crystal; case; method; remark; nuclear quadrupole coupling constant C_Q of ⁶⁷Zn [MHz]
InGaZnO4 in the amorphous state; "Zn atom (bonded to 5 O; to 4 O without the defect; 3.47 Å from the defect) at interstitial H (charge -1; as H on metal; nearest metals Ga at 1.7 Å, Zn at 1.8 Å, Ga at 2.9 Å, Zn at 2.9 Å and Ga at 3.2 Å)"; HSE06 on r²SCAN geometries; "such values missed their lab check; a learned potential made the glass; usually not the lowest form at this charge"; 26.5